DFT results

AgAuIn [P4/nmm] was studied in DFT (r2SCAN), where its average volume per atom equals 19.4 A^3/atom.

Within r²SCAN+rVV10, C12H16Br2CuN2O3 [P-1] is found to have a magnetic moment per atom of 0.00 μB per atom.

Within hybrid DFT (HSE06), Na3Tl3CoBr8 [R-3m] is found to have a maximum absolute site-projected moment within Co spheres of 2.71 Bohr magnetons.

Within r²SCAN+U, barium ferrate(VI) [Pnma] is found to have a spacing between the uppermost valence band and the next one of like spin of 0.00 eV.

Within DFT (r2SCAN), Y5P4O [I4] is found to have an elastic modulus c11 of 182 GPa, an elastic modulus c12 of 51.5 GPa, an elastic modulus c13 of 24.1 GPa, an elastic modulus c33 of 193 GPa, an elastic modulus c44 of 45.8 GPa and an elastic modulus c66 of 57.5 GPa.

La3Rh3Bi4 [I-43d] was studied in r²SCAN+rVV10, where its distance between the nearest rhodium and bismuth atoms equals 2.80 Å and its distance between the nearest lanthanum and rhodium atoms equals 3.09 Å.

BaLuGe4N7 [P63mc] was studied in DFT (r2SCAN), where its E_above_hull equals 0.0 meV per atom, its E_coh equals 4.99 eV/atom and its D_calc equals 6.76 g/cm^3.

Within DFT (r2SCAN), La6Zn2Ga [Fmmm] is found to have a magnetic moment per atom of 0.34 μB per atom.

Within DFT (r2SCAN), La6CO2N2 [C2/m] is found to have a mean Bader basin volume V_Bader of La of 23.3 Å^3, a mean Bader basin volume V_Bader of C of 18.8 Å^3, a mean Bader basin volume V_Bader of O of 14.5 Å^3 and a mean Bader basin volume V_Bader of N of 16.1 Å^3.

Within DFT (r2SCAN), Ca4AgAu3 [I4/mmm] is found to have a color coordinate L* of 77, an a* of 0.00, a CIELAB b* (+ yellow, − blue) of -1 and a CIE 1976 a,b chroma of 1.

FeAlO2Cl2 [Pmm2] was studied in r²SCAN+U+rVV10, where its E_above_hull equals 90 meV per atom and its D_calc equals 3.31 g/cm^3.

Within DFT (r2SCAN), LaCuGe [I41md] is found to have a bulk resistivity times mean free path along the axis where the product is largest of 34.9 ×10⁻¹⁶ Ω m².

Within DFT (r2SCAN), NaCaGeO3(OH) [P21] is found to have a mean Bader basin volume V_Bader of Na of 8.8 Å^3, a mean Bader basin volume V_Bader of Ca of 12.0 Å^3, a mean Bader basin volume V_Bader of Ge of 8.3 Å^3, a mean Bader basin volume V_Bader of O of 17.2 Å^3 and a mean Bader basin volume V_Bader of H of 1.3 Å^3.

Within DFT (r2SCAN), ScHfBi [I4/mmm] is found to have a Bi 6p electron count per atom (filled states) of 3.8 and a mean energy of the filled bismuth 6p states measured from the Fermi level of -3.47 eV.

Within DFT (r2SCAN), SrLaGa4 [Immm] is found to have an unscreened Drude plasma frequency ħω_p of 2.59 eV, a lowest unscreened intraband plasma energy over electric-field directions of 1.74 eV, a lowest plasmon excitation energy of 12.28 eV, a solar-weighted absorptance of an optically thick sample of 49 %, a fraction of daylight transmitted by a 10-nm-thick film of 35 % and a width of the photon-energy range with hyperbolic dispersion of 0.00 eV.

Within DFT (r2SCAN), the 193Ir Mössbauer parameters of Ti4Ir3Cu [Fmmm] is found to have a mean isomer shift δ with respect to metallic iridium of 1.70 mm/s.